DFT results

Calculations on the recoil ejection of HfBr2 from the surface of rearranged form of bare monoclinic HfO2(001), then modified (O replaced by 2 Br: 2.8 per nm²) (kick along the outward normal to the group HfBr2 as a whole with ligands that it shared with its neighbours, which has 3 Hf-O and 2 Br-Hf bonds to the surface and whose Hf lies 2.47 Å below the highest atom, 1.06 nm² cell at 0 K, one trajectory after a recoil of 11.77 eV) with r2SCAN molecular dynamics (remark: may be off, as the trajectory didn't conserve energy well) yield a θ of ejected HfBr₂O (from the normal, on clearing the surface) of 52 °, an E_trans,∥(HfBr₂O) on clearing the surface of 0.80 eV, an internal kinetic energy of HfBr₂O at the moment of escape of 0.90 eV, a total kinetic energy of the slab atoms at the moment the HfBr₂O comes clear of 1.61 eV and a maximum slab-atom displacement d_max as the HfBr₂O clears the surface of 1.00 Å.

Calculations on the recoil ejection of SO2 from the surface of single-layer MoS₂ loaded with 11.5 nm⁻² of added O (single trajectory, recoil energy 2.747 eV, whole SO₂ group kicked along the outward surface normal, 2 S–O bonds to the surface, group's S atom 3.55 Å below the topmost atom, 1.40 nm² cell, 0 K) with r2SCAN molecular dynamics (remark: may be off, as the trajectory didn't conserve energy well) yield a θ of ejected SO₃ (from the normal, on clearing the surface) of 35 °, an E_trans,∥(SO₃) on clearing the surface of 0.08 eV, an internal kinetic energy of SO₃ at the moment of escape of 0.17 eV, a total kinetic energy of the slab atoms at the moment the SO₃ comes clear of 0.56 eV and a maximum slab-atom displacement d_max as the SO₃ clears the surface of 1.61 Å.

Calculations on the recoil ejection of HF from the surface of 4.9 nm⁻² single-silanol α-cristobalite SiO₂(101) modified by 3.7 nm⁻² HF (HF launched outward along the normal with 1.359 eV, all its atoms at one velocity, no covalent anchoring, F sitting 0.45 Å lower than the highest atom, cell area 1.63 nm², 0 K, one run) with r2SCAN molecular dynamics (remark: may be off, as the trajectory didn't conserve energy well) yield a θ of ejected FH(OH₂) (from the normal, on clearing the surface) of 19 °, an E_trans,∥(FH(OH₂)) on clearing the surface of 0.01 eV, an internal kinetic energy of FH(OH₂) at the moment of escape of 0.06 eV, a total kinetic energy of the slab atoms at the moment the FH(OH₂) comes clear of 0.15 eV and a maximum slab-atom displacement d_max as the FH(OH₂) clears the surface of 3.30 Å.

Calculations on the recoil ejection of TiO3 from the surface of initially bare TiN(100), then modified (N replaced by O: 8.4 per nm²) (kick along the outward normal to the group TiO3 as a whole with ligands that it shared with its neighbours, which has 2 Ti-N and 12 O-Ti bonds to the surface and whose Ti lies 0.36 Å below the highest atom, 0.71 nm² cell at 0 K, one trajectory after a recoil of 23.21 eV) with r2SCAN molecular dynamics yield a θ of ejected TiO₂ (from the normal, on clearing the surface) of 40 °, an E_trans,∥(TiO₂) on clearing the surface of 0.29 eV, an internal kinetic energy of TiO₂ at the moment of escape of 3.66 eV, a total kinetic energy of the slab atoms at the moment the TiO₂ comes clear of 3.24 eV and a maximum slab-atom displacement d_max as the TiO₂ clears the surface of 1.14 Å.